Simulation summary

DFT (r2SCAN) run on tetragonal PaNpO4 (P4/mmm) finished: average volume per atom = 13.6 Å^3/atom
r2SCAN shifted to the HSE06 gap with spin–orbit coupling run on monoclinic Bi2ScGaO6 (P2_1/c) finished: direct absorption edge (α = 1 μm⁻¹) = 3.46 eV, theoretical onset–gap separation (E_onset − E_gap) = 0.12 eV, direct absorption edge (α = 10 μm⁻¹) = 3.67 eV, coefficient of direct absorption for 589 nm light = 0.00 per μm, ideal solar conversion efficiency of a 0.5 micron thick PV cell without phonon-assisted absorption = 1.3 %
DFT (r2SCAN) run on rhombohedral Zr2CN (R-3m) finished: optical absorption per unit volume of a small spherical particle in water between 400 and 700 nm = 23 μm²/μm³, optical absorption per unit volume of a small spherical particle in water between 700 and 1350 nm = 12 μm²/μm³
DFT (r2SCAN) run on orthorhombic KNaC2 (Pnma) finished: c-axis electron effective mass = 1.1 m_e, me* along b = 1.7 m_e, me* along a = 4.0 m_e
DFT (r2SCAN) run on MoFe2Rh5 (I4/mmm) finished: bare conduction-electron plasma energy Ep = 3.55 eV, smallest eigenvalue of the unscreened plasma frequency tensor = 2.15 eV, energy of the lowest plasmon mode = 9.21 eV, LSPR quality factor −ε′/ε″ (λ = 633 nm) = 0.24, opaque-surface solar absorptance α_sol = 28 %, visible light transmittance of a 10 nm film = 7 %
r2SCAN with spin–orbit coupling run on triclinic C8H20Cl2N2O3Pt (P-1) finished: spin-splitting energy ΔE (VB) = 0.00 meV, k-linear spin-splitting coefficient of the valence band = 0.00 eV Å, spin-splitting energy ΔE (CB) = 0.00 meV, spin-splitting coefficient αCB = 0.00 eV Å
r2SCAN with spin–orbit coupling run on RbCaBiBr6 (P312) finished: spin-splitting energy ΔE (VB) = 34 meV, spin-splitting energy ΔE (CB) = 260 meV
DFT (r2SCAN) run on monoclinic K3PrTb2O6 (C2/m) finished: effective electron mass at 4° to the [101] direction = 0.68 m_e, me* along b = 0.72 m_e, effective electron mass at 8° to the [10−1] direction = 0.76 m_e